Calculated properties

Q: What does vdW-DF2 give for tetragonal ordered Pd<sub>5</sub>AuSe<sub>0.5</sub>S<sub>0.5</sub> (space group #139)?
A: The density of states within about 0.4 eV of the Fermi energy is 0.639 states/eV per atom.

Q: What does r²SCAN give for tetragonal BaMn<sub>2</sub>PSb (space group #107) (alternating spin-up and spin-down (110) planes)?
A: The density of states within about 0.4 eV of the Fermi energy is 0.443 states/eV per atom, the spin polarization around the Fermi energy is -15.20 % and the max. atomic spin moment m<sub>s</sub> is 3.388 μB.

Q: What does HSE give for orthorhombic Ag<sub>13</sub>In<sub>3</sub> (space group #38) (uniaxially strained by +2% along [100], zero transverse strain)?
A: The density of states within about 0.4 eV of the Fermi energy is 0.260 states/eV per atom, the strain energy is 2.444 meV per atom and the uniaxial tensile stress (negative in compression) is 1.800 GPa.

Task: estimate the MGGAC result for orthorhombic AsNiV (space group #62) (uniaxially strained by +1% along [100]).
Answer: density of states within about 0.4 eV of the Fermi energy 0.594 states/eV per atom

Q: What does MS-PBEl give for CuAu-I-type MnPt (remark: doubtful: the run may have ended in a false, metastable or unconverged electronic or spin state)?
A: The density of states within about 0.4 eV of the Fermi energy is 0.428 states/eV per atom.

Q: What does GGA-PBEsol give for tetragonal ordered VMn<sub>2</sub>Ge<sub>0.5</sub>Si<sub>0.5</sub> (space group #123) (P4/mmm ordering, 33% unlike pairs)?
A: The density of states within about 0.4 eV of the Fermi energy is 0.951 states/eV per atom and the total energy with respect to the P4/mmm configuration with 100% unlike-atom pairs is 114.2 meV per atom.

Q: What does mBEEF give for triclinic C<sub>10</sub>H<sub>6</sub>Br<sub>2</sub>AgI<sub>4</sub>N<sub>2</sub> (space group #2)?
A: The density of states within about 0.4 eV of the Fermi energy is 0.113 states/eV per atom.

Q: What does r²SCAN give for rhombohedral Cr<sub>9</sub>W<sub>4</sub> (space group #166) (-1.6% (0001) biaxial strain)?
A: The density of states within about 0.4 eV of the Fermi energy is 1.008 states/eV per atom and the average in-plane stress (σ<sub>xx</sub> + σ<sub>yy</sub>)/2 (tensile > 0) is -9.070 GPa.

Task: estimate the GGA-PBEsol result for Mg4Co8Al3Si (space group Pm-3m) (on the lattice of Mg4Rh8Al3Si) (remark: doubtful).
Answer: density of states within about 0.4 eV of the Fermi energy 1.085 states/eV per atom

Task: estimate the HSE result for GeTeSe (space group P-3m1) (on the lattice of PtTeSe).
Answer: density of states within about 0.4 eV of the Fermi energy 0.420 states/eV per atom

Task: estimate the r2SCAN+D3(BJ) result for trigonal Nb<sub>2</sub>Pt<sub>3</sub>S<sub>4</sub>Se<sub>6</sub> (space group #156) (fixed V<sub>2</sub>Pt<sub>3</sub>S<sub>4</sub>Se<sub>6</sub> cell).
Answer: density of states within about 0.4 eV of the Fermi energy 0.371 states/eV per atom

Q: What does rVV10 give for orthorhombic Ag<sub>2</sub>Ba (space group #65)?
A: The density of states within about 0.4 eV of the Fermi energy is 0.440 states/eV per atom.